Computed values

Calculations on BiAlGaSb (P3m1) (2 + 2 superlattice) with r2SCAN+D4 yield a density of states N(E) averaged over approximately E$_{F}$ ± 0.4 eV of 0.032 states/eV per atom. Calculations on FeCrCN (P3m1) (1 + 1 superlattice) with r2SCAN yield a density of states N(E) averaged over approximately E$_{F}$ ± 0.4 eV of 0.721 states/eV per atom, a spin polarization around the Fermi energy of 14.65 % and a maximum spin magnetic moment on a single atom of 2.052 Bohr magnetons. With PBE, we obtain for PdNi (P4/nmm) (4 + 4 superlattice) a density of states N(E) averaged over approximately E$_{F}$ ± 0.4 eV of 1.543 states/eV per atom, a spin polarization around the Fermi energy of -47.98 % and a maximum spin magnetic moment on a single atom of 0.747 Bohr magnetons. Calculations on CuAgIn5Sn (P4mm) (2 + 2 superlattice) with r2SCAN yield a density of states N(E) averaged over approximately E$_{F}$ ± 0.4 eV of 0.351 states/eV per atom. With PBE, we obtain for IrPt (P-6m2) (3 + 3 superlattice) a density of states N(E) averaged over approximately E$_{F}$ ± 0.4 eV of 1.461 states/eV per atom. With r2SCAN, we obtain for HfWN2 (P-3m1) a density of states N(E) averaged over approximately E$_{F}$ ± 0.4 eV of 0.262 states/eV per atom. With MS2, we obtain for CuPtCoTi (Pmmm) a density of states N(E) averaged over approximately E$_{F}$ ± 0.4 eV of 0.336 states/eV per atom. With PBEsol, we obtain for NbWRe2P4 (Pmm2) (1 + 1 superlattice) a density of states N(E) averaged over approximately E$_{F}$ ± 0.4 eV of 0.492 states/eV per atom. With LDA (VWN), we obtain for Ni$_{2}$Pd$_{2}$CoMnFe$_{2}$ (Pmmm) (2 + 2 superlattice) a density of states N(E) averaged over approximately E$_{F}$ ± 0.4 eV of 1.101 states/eV per atom, a spin polarization around the Fermi energy of -15.22 % and a maximum spin magnetic moment on a single atom of 2.810 Bohr magnetons. Calculations on NiFeB$_{2}$ (Pmn2$_{1}$) with PBE yield a density of states N(E) averaged over approximately E$_{F}$ ± 0.4 eV of 0.488 states/eV per atom. Calculations on NbSc (P$\bar{6}$m2) (1 + 1 superlattice) with LDA yield a density of states N(E) averaged over approximately E$_{F}$ ± 0.4 eV of 1.280 states/eV per atom. Calculations on Mo$_{2}$Ta (Fmmm) with PBEsol yield a density of states N(E) averaged over approximately E$_{F}$ ± 0.4 eV of 0.546 states/eV per atom. With PBEsol, we obtain for Ni2BC (Pbcm) (2 + 2 superlattice) a density of states N(E) averaged over approximately E$_{F}$ ± 0.4 eV of 0.458 states/eV per atom. Calculations on Hf$_{2}$S$_{2}$TeSe (P3m1) (1 + 1 superlattice) with PBE+D3(BJ) yield a density of states N(E) averaged over approximately E$_{F}$ ± 0.4 eV of 0.174 states/eV per atom. With PBEsol, we obtain for OsRu (P$\bar{6}$m2) (1 + 1 superlattice) a density of states N(E) averaged over approximately E$_{F}$ ± 0.4 eV of 0.697 states/eV per atom, a directionally averaged bare plasma frequency of 8.556 eV, a bare in-plane plasma frequency ω$_{p}$,ab of 8.139 eV, an ω$_{p}$ ∥ c of 9.335 eV, an orientationally averaged ρλ figure of merit of 5.088 10⁻¹⁶ Ω m² and a (ρλ)_ab of 5.769 10⁻¹⁶ Ω m². Calculations on NiPdGe$_{2}$ (Pmc2$_{1}$) with r2SCAN yield a density of states N(E) averaged over approximately E$_{F}$ ± 0.4 eV of 0.263 states/eV per atom. With r2SCAN, we obtain for GaAlCu$_{2}$Co$_{2}$As$_{2}$ (P2$_{1}$) (2 + 2 superlattice) a density of states N(E) averaged over approximately E$_{F}$ ± 0.4 eV of 0.408 states/eV per atom. Calculations on Co$_{3}$Ge$_{2}$ (P$\bar{6}$m2) with PBE yield a density of states N(E) averaged over approximately E$_{F}$ ± 0.4 eV of 1.032 states/eV per atom, a spin polarization around the Fermi energy of -38.94 % and a maximum spin magnetic moment on a single atom of 0.822 Bohr magnetons. Calculations on Ga$_{3}$PAsSb (P3m1) with PBEsol yield a density of states N(E) averaged over approximately E$_{F}$ ± 0.4 eV of 0.051 states/eV per atom. Calculations on TaMoSe2S2 (P-6m2) (2 + 2 superlattice) with optB88-vdW (remark: doubtful) yield a density of states N(E) averaged over approximately E$_{F}$ ± 0.4 eV of 0.354 states/eV per atom. Calculations on Co$_{2}$PtIrSi$_{4}$ (Pm) (2 + 2 superlattice) with PBEsol yield a density of states N(E) averaged over approximately E$_{F}$ ± 0.4 eV of 0.356 states/eV per atom. Calculations on SrGe$_{2}$ (P6/mmm) with PBE+D3(BJ) yield a density of states N(E) averaged over approximately E$_{F}$ ± 0.4 eV of 0.435 states/eV per atom. Calculations on Co$_{6}$FeMn (Pmm2) (1 + 1 superlattice) with PBE (remark: doubtful) yield a density of states N(E) averaged over approximately E$_{F}$ ± 0.4 eV of 1.276 states/eV per atom, a spin polarization around the Fermi energy of -23.92 % and a maximum spin magnetic moment on a single atom of 2.408 Bohr magnetons. With PBE, we obtain for Ti2PBr (P-6m2) a density of states N(E) averaged over approximately E$_{F}$ ± 0.4 eV of 0.530 states/eV per atom.